Calculated properties

formula & symmetry & case & functional & remark & result \\
\hline
Ga3AlP4 & P-43m & interstitial Li, an ordered alloy & HSE06 + a hydrogenic model with r2SCAN's band mass & a lower state may be missing; this method missed its lab check & transition level ε(+/0) measured from the VBM 2.25 eV; transition level ε(+/0) measured down from the CBM 0.04 eV \\
gaseous W(CO)2(NO) & - & name: dicarbonyl(nitrosyl)tungsten & binary-encounter-Bethe (BEB) theory on G0W0 levels//ωB97X-D3(BJ) & not checked against measurements & peak value of the total electron ionisation cross-section Q$_{ion}$ 16.2 Å²; peak position of the electron-impact ionization cross section 80 eV \\
Cl-doped wurtzite CdSe (P6₃mc) with Cl on 2.78% of the Se sites (4.9×10²⁰ cm⁻³) & - & neutral dopants in a periodic supercell, lattice constants fixed at the undoped r2SCAN+rVV10 values, without SOC & HSE06 on r2SCAN geometries & this method missed its lab check & calculated change in E$_{g}$ with doping (host-like valence edge to host-like conduction edge) -0.068 eV \\
CH3CH2NCH2 adsorbed on Al-terminated Ni2Al3(10-11) & - & - & detailed balance with unit sticking on r2SCAN+rVV10//rev-vdW-DF2 & the same calculation in rev-vdW-DF2 missed its lab check on binding energies & log10 of the desorption rate constant in s⁻¹ at 200 °C -10.2; log10 of the desorption rate constant in s⁻¹ at 300 °C -5.3; log10 of the desorption rate constant in s⁻¹ at 400 °C -1.9 \\
the gas-phase abstraction Al(C2H5)3 + Br → Al(C2H4)(C2H5)2 + HBr & - & - & ωB97X-D3(BJ) & - & partial atomic charge (Hirshfeld) on Al in product 1 0.48 e; Br-H bond length in the second product (bond formed by the reaction) 1.42 angstrom; Mayer bond order between the newly bonded Br and H atoms in the second product 0.99; partial atomic charge of bromine in the second product (Hirshfeld method) -0.10 e \\
Pt_Si associated with H near the HfO$_{2}$/SiO$_{2}$/Si$_{0.75}$Ge$_{0.25}$(001) interface, Si$_{0.75}$Ge$_{0.25}$ strained to Si & - & interface 1 (upper (001) face of Si$_{0.75}$Ge$_{0.25}$ under SiO$_{2}$), 3.1 Å into Si$_{0.75}$Ge$_{0.25}$ & DFT (r2SCAN) & one site in one model; this method missed its lab check & Pt–H bond length in charge state -1 1.603 angstrom; ν̃_harm(Pt-H), charge state -1 2064 cm^-1; Pt-H stretch wavenumber with anharmonic correction, charge -1 1972 cm^-1; harmonic Pt–D stretching frequency, charge state -1 1464 cm^-1; anharmonic Pt-D stretching frequency, charge state -1 1418 cm^-1 \\
Co & P6$_{3}$/mmc & bound vacancy–fluorine pair, ferromagnetic phase, 9 Co in the first coordination shell of F & RPBE & not checked against measurements & vacancy trapping energy of interstitial fluorine neglecting zero-point energy (positive when trapping is favorable) 2.70 eV; interstitial F–vacancy binding energy including zero-point energy (positive = attractive) 2.73 eV \\
Al(C$_{2}$H$_{5}$)$_{3}$ adsorbed on Al-terminated Al$_{3}$Ti(110) precovered with 7.1 Br per nm² & - & periodic surface cell of 1.4 square nanometres & optB88-vdW//rev-vdW-DF2 & the same calculation in rev-vdW-DF2 missed its lab check on clean surfaces; the surface itself rearranges; the layer has a lower arrangement that the search missed; the search may have missed a lower arrangement of the layer; may include a further rebuilding of the surface & adsorbate binding energy (negative = attractive) -0.92 eV \\
perovskite CaTiO$_{3}$ with 2 Ca replaced by Na and 2 Ti by Ta in a supercell of 8 formula units & - & single SQS, zero stress, space group P1, pseudocubic axes with a ≤ b ≤ c & DFT-PBEsol & the same calculation in PBEsol on the r2SCAN+rVV10 structure missed its lab check & ε$_{∞}$ along a 5.86; optical dielectric constant along the b axis 5.83; ε$_{∞}$ along c 5.62 \\
RuAl & Pm-3m & Re on Al's site & PBEsol on r2SCAN geometries & not checked against measurements & solution energy of Re relative to bulk Re and bulk Al 1.00 eV \\
atomic I adsorbed on Co/Si-terminated CoSi(100) precovered with 1.3 iPr-amd per nm² & - & 1.56 nm² cell, iPr-amd: N,N'-diisopropylacetamidinate & rev-vdW-DF2 & - & Bader charge on the adsorbate (net) -0.40 e; change in work function due to adsorption 0.17 eV; maximum harmonic vibrational wavenumber of the adsorbate 101 cm^-1 \\
Si$_{2}$N$_{2}$O & - & PKA on the Si sublattice, sinoite-type, a > b > c, 3 N + 1 O coordinated site, 200 atoms, T = 0 K, PKA direction [-0.25 0.69 1], 46° off the closest bond, passing 0.5 Å from the O atom 3.3 Å ahead, one run with a 46.9 eV recoil & PBEsol on r2SCAN geometries & not checked against measurements & trajectory's peak potential energy above that of the defect-free crystal 32.81 eV \\
a-InGaZnO (In:Ga:Zn = 2:3:1) & - & O atom (bonded to 2 In and 1 Zn; 3.68 Å from the defect) at interstitial H (charge -1; as a hydroxyl; nearest metals Ga at 2.3 Å, Zn at 2.5 Å, Zn at 2.8 Å, Ga at 2.9 Å and In at 2.9 Å) & LAK on r2SCAN geometries & such values missed their lab check; a learned potential made the glass; it may ionize in a larger cell; metals trap two of the electrons, and in HSE06 such forms are almost never as stable as charge +1 & ¹⁷O quadrupolar coupling constant C_Q 4.62 MHz \\
OsAl & Pm-3m & Zr$_{Os}$, element-rich limits at μ$_{i}$ = μ$_{i}$(pure element) or where a vacancy formation energy reaches zero, other compounds neglected & RPBE on r2SCAN geometries & not checked against measurements & dissolution energy of Zr from bulk Zr (Os-rich) 0.16 eV; dissolution energy of Zr from bulk Zr (Al-rich) -0.56 eV \\
wurtzite CdSe & P63mc & Pt on Cd's site & r2SCAN+rVV10 & the spin is unsure & number of unpaired electrons (q = 0) 2; number of unpaired electrons (q = -1) 1; on-site magnetic moment of Pt in the 0 charge state, integrated over the PAW sphere 0.94 Bohr magnetons; on-site magnetic moment of Pt in the -1 charge state, integrated over the PAW sphere 0.53 Bohr magnetons \\
NiSi & Pnma & K$_{Ni}$ & PBEsol on r2SCAN geometries & not checked against measurements & solution energy of K relative to bulk K and bulk Ni 7.34 eV \\